r2SCAN+U+rVV10 predicts that Cl5MnSnTl [C2/c, monoclinic] has a hole eff. mass (5° from c) of 0.84 m_e, a hole effective mass along [010] of 5.1 m_e and a hole effective mass at 5° from the normal to the bc plane of 14 m_e.
r²SCAN predicts that HfZrRh [P4/nmm] has an interband imaginary permittivity ε″ at 0.5 eV of 76, an interband imaginary permittivity ε″ at 0.75 eV of 48, an interband imaginary permittivity ε″ at 1 eV of 28, an interband imaginary permittivity ε″ at 1.25 eV of 24, an interband imaginary permittivity ε″ at 1.5 eV of 25 and an interband imaginary permittivity ε″ at 2 eV of 28.
r²SCAN gives InY2 [P-62m, hexagonal] a density of states at the Fermi level of 0.63 per eV per atom.
r²SCAN gives Cs3H8Re [I-42m, tetragonal] a basal-plane hole effective mass of 12 m_e and a c-axis hole mass mh,c of 7.8 m_e.
r²SCAN predicts that BaMg4Sn8 [I4/mmm, tetragonal] has a bulk modulus B of 44 GPa.
r²SCAN gives Bi2Ca8Ir [C2/m, monoclinic] an electric field gradient Vzz at Bi of 12.2 ×10²¹ V/m², an EFG asymmetry parameter η at the Bi site of 0.27, a Bi quadrupolar coupling magnitude of 125 MHz and a position of the highest-frequency peak in the bismuth NQR spectrum of 20.7 MHz.
r²SCAN gives As2CrO2Y2Zn [P-4m2, tetragonal] an Y 4d electron count per atom (filled states) of 1.4, a band center ε_4d − EF of occupied Y states of -4.70 eV, a Cr 3d electron count per atom (filled states) of 5.0, a band center ε_3d − EF of occupied Cr states of -2.09 eV, a Zn 3d electron count per atom (filled states) of 10 and a band center ε_3d − EF of occupied Zn states of -7.77 eV.
r²SCAN predicts that Ba2Rh3Ir2B4 [Fmmm] has a G-modulus of 82.7 GPa, an E-modulus of 211 GPa, a Poisson's ratio (μ) of 0.28, a ρ of 10.1 g/cm³, a bulk modulus −V(∂P/∂V) of 153 GPa and a Ranganathan–Ostoja-Starzewski anisotropy index of 0.38.
r²SCAN predicts that Al3La4Zn [P4/mmm, tetragonal] has a resistivity–mean free path product along the worst axis of 23.2 ×10⁻¹⁶ Ω m².
r²SCAN predicts that Au6GaGe2 [C2/m, monoclinic] has an unscreened Drude plasma frequency ħω_p of 5.88 eV, a minimum unscreened plasma energy over polarizations of 5.00 eV, a lowest plasmon energy of 10.15 eV, a localised surface plasmon Q factor (−ε1/ε2) for 633 nm light of 1.0, a solar absorptance of an opaque sample of 25 % and a fraction of daylight transmitted by a 10-nm-thick film of 24 %.
r²SCAN gives Au3MgY2Zn4 [P-4m2, tetragonal] an ωp of 5.81 eV, a square root of the mean-square Fermi velocity of 7.47 ×10⁵ m/s, a resistivity–mean free path product (ρλ) of 11.3 ×10⁻¹⁶ Ω m², a smallest intraband plasma frequency of 4.86 eV, a maximum plasma frequency of 6.23 eV and a ρλ along the most favorable axis of 9.77 ×10⁻¹⁶ Ω m².
r²SCAN predicts that BaNiRhZn [R3m] has a Ba 5d PDOS at EF (states/eV/Ba atom) of 0.27, a Ni 3d PDOS at EF (states/eV/Ni atom) of 0.77, a Rh 4d PDOS at EF (states/eV/Rh atom) of 0.65 and a Zn 3d PDOS at EF (states/eV/Zn atom) of 0.013.
r2SCAN+U shifted to the HSE06 gap gives Ba2LaMoO6 [C2/m, monoclinic] an index of refraction at 27° to the a-axis for a wavelength of 589 nm of 2.24, a refractive index at 589 nm in a direction 20° from the b axis of 2.26 and a refractive index at 54° from [001] at a wavelength of 589 nm of 2.32.
r2SCAN+rVV10 predicts that CoNiTe4 [P2/m, monoclinic] has a Ni 3d PDOS at EF (states/eV/Ni atom) of 0.24, a Co 3d PDOS at EF (states/eV/Co atom) of 0.29, a Te 5s PDOS at EF (states/eV/Te atom) of 0.012 and a Te 5p PDOS at EF (states/eV/Te atom) of 0.36.
r²SCAN predicts that Cl2FLa2N [Ibam, orthorhombic] has a nearest-neighbour La–N distance of 2.33 Å, a nearest-neighbour La–F distance of 2.57 Å and a nearest-neighbour La–Cl distance of 3.14 Å.
r²SCAN gives PPtYb [P-6m2, hexagonal] a resistivity–mean free path product along the worst axis of 34.8 ×10⁻¹⁶ Ω m².
r²SCAN predicts that Cl2K2N4O8Pt [P21/c, monoclinic] has an energy above the ground-state hull of 29 meV/atom, a cohesive energy Ec of 3.81 eV per atom, a ρ of 3.06 g/cm³ and a formation energy with SOC of -0.761 eV per atom.
r²SCAN predicts that La2PdPt3Si4 [P-4m2, tetragonal] has a Pd quadrupolar coupling magnitude of 43.8 MHz and a position of the highest-frequency peak in the palladium NQR spectrum of 13.1 MHz.
r²SCAN gives Pt2Si2Y [Fmmm, orthorhombic] a resistivity–mean free path product along the worst axis of 23.3 ×10⁻¹⁶ Ω m².
r²SCAN gives In12La3Zr [P4/mmm, tetragonal] an unscreened Drude plasma frequency ħω_p of 4.54 eV, a minimum unscreened plasma energy over polarizations of 4.12 eV, a lowest plasmon energy of 12.03 eV, a localised surface plasmon Q factor (−ε1/ε2) for 633 nm light of 0.55, a solar absorptance of an opaque sample of 31 % and a fraction of daylight transmitted by a 10-nm-thick film of 20 %.
r2SCAN+U+rVV10 shifted to the HSE06 gap gives Cl8CuFe2K [P-3, trigonal] a long-wavelength index of refraction of 2.11, a high-frequency dielectric constant of 4.46, a RI at 589 nm of 3.24, a Δn (long-wavelength limit) of 0.100, a birefringence at a wavelength of 589 nm of 1.128 and a lowest photon energy with direct absorption coefficient α_dir ≥ 1 μm⁻¹ of 1.93 eV.
r2SCAN+rVV10 gives FHgN [P21/c, monoclinic] an intralayer electron effective mass of 0.49 m_e, a conduction-band density-of-states effective mass of 1.8 m_e, an electron effective density of states (Nc) at 300 K of 6.1e+19 per cm³, an energy offset of the second conduction band from the first of 1.16 eV, a mh* of 1.2 m_e and an intralayer hole effective mass of 0.81 m_e.
r²SCAN predicts that Rh3Sr [R-3m, rhombohedral] has a 400–700 nm absorption cross section per volume of a sphere in water in the small-particle limit of 16 μm²/μm³ and a 700–1350 nm absorption cross section per volume of a sphere in water in the small-particle limit of 3.5 μm²/μm³.
HSE gives RbYCuBr6 [P1] a maximum absolute local magnetic moment on Cu (atomic-sphere integration) of 0.58 μB.
r2SCAN+rVV10 predicts that C24H30Cl2N6Pd [P-1, triclinic] has a computed smallest valence-to-conduction band separation at the same k-point of 3.33 eV.
r²SCAN predicts that AlB2Ir5Zn2 [P4/mbm, tetragonal] has an enthalpy of formation of -0.4 eV per atom.
r2SCAN+rVV10 gives C30H28Co2N6O10 [P-1] an elastic constant C44 of 5.0 GPa, an elastic constant C55 of 5.6 GPa, an elastic constant C66 of 17.1 GPa, an elastic constant C14 of 1.5 GPa, an elastic constant C15 of 1.2 GPa and an elastic constant C16 of 2.7 GPa.
r²SCAN predicts that Cr3RhN [Pm-3m] has a real part ε1 of the complex permittivity for 633 nm light of -2.6 and an imaginary part of the relative permittivity at 633 nm of 24.
r2SCAN+SOC predicts that Bi2Ca3 [P-3m1, trigonal] has an energy separation of the spin-split valence bands of 0.00 meV, a spin-splitting coefficient αVB of 0.00 eV Å, a CB spin splitting of 0.00 meV and a coefficient α of the linear-in-k spin splitting in the conduction band of 0.00 eV Å.
r²SCAN gives As3CuPd4Y2 [P-4m2, tetragonal] a density of states at the Fermi level of 0.41 per eV per atom.
r2SCAN+U gives CaFeLaO6Sb [P1, triclinic] a maximum spin moment within an atomic sphere of 3.43 μB.
r2SCAN+rVV10 gives ordered Na0.5Li0.5BNH5 [P-1, triclinic] a conduction-band effective mass of 1.50 m_e.